First-principles data

compound  case  theory  remark  greatest force pulling the Cl back [eV/Å]  rise of the Cl at the greatest force [Å]  angle of its flight from the normal (as the Cl comes clear) [degrees]  kinetic energy of its lateral motion (as the Cl comes clear) [eV]  kinetic energy of the slab (as the Cl comes clear) [eV]  largest displacement in the slab (as the Cl comes clear) [Å]
a-HfO2, initially bare, with O swapped for 2 Cl at 0.8 nm⁻²  recoil ejection of Cl from the surface, Cl atom 0.44 Å below the topmost atom, with 2 Cl-Hf bonds to the surface, 7.342 eV recoil along the outward surface normal, 1.19 nm² cell, 0 K, single trajectory  r²SCAN molecular dynamics  the fragment may still share charge with the slab where its flight was stopped; a learned potential made the glass  2.19  0.89  20  0.25  0.19  0.36